Calculated properties

Crystal, Symmetry, System, Functional, Remark, Result
SnZnSSe, "P3m1, No. 156", -, vdW-DF2, -, electron band mass 0.41 m0
14H-SiC, -, -1.6% strain applied along the [11-20] axis, PET-MAD-S 1.6 (machine-learned potential), -, total energy per atom referenced to zero strain 3.670 meV per atom; σ_uniaxial (tensile > 0) -7.118 GPa
Ga2SeS, -, 2D sheet, HSE06, -, theoretical lowest direct band-gap energy E_dir 3.049 eV
MnNbO4, Cmmm, -, PBEsol, not the ground state; without LO-TO splitting, ω_max(Γ) 739 cm^-1
CuAu-I ordered InGaAs2, "P-4m2, No. 115", ε_biax = -0.75% in the (001) plane, revPBE, -, V/N 27.0 A^3/atom
InGaAlN3, "P3m1, No. 156", +3.6% strain applied along the [11-20] axis, PBEsol, -, theoretical VBM–CBM gap 0.65 eV
Zn4SiGe3N8, P1, -, mBJ, -, theoretical VBM–CBM gap 2.89 eV
Ba2InSbO6, "P4/mmm, No. 123", -, r2SCAN, -, theoretical VBM–CBM gap 0.44 eV